First-principles data

Calculations on an In atom (neighbours O at 2.07, 2.16, 2.23 and 2.24 Å; nearest metal In at 3.17 Å; 1.92 Å from the defect) with the most spin in its sphere at an O vacancy holding one H (charge 0; as H on metal; the missing O was bonded to 2 In and 1 Zn; nearest metals In at 1.9 Å, In at 2.1 Å, Zn at 2.1 Å, Ga at 3.3 Å and Zn at 3.4 Å) in amorphous InGaZnO4 quenched at 3 K/ps with LAK on r2SCAN geometries (remark: not checked against measurements; a learned potential made the glass; it may ionize in a larger cell; the isotropic part lacks core polarization; this form is never the stable one in HSE06) yield an isotropic part of the ¹¹⁵In hyperfine tensor of 3525 MHz, a weakest principal hyperfine coupling to the indium-115 nucleus of 3461 MHz, an intermediate-magnitude principal value of the ¹¹⁵In hyperfine tensor of 3470 MHz and a largest-magnitude principal value of the ¹¹⁵In hyperfine tensor of 3644 MHz.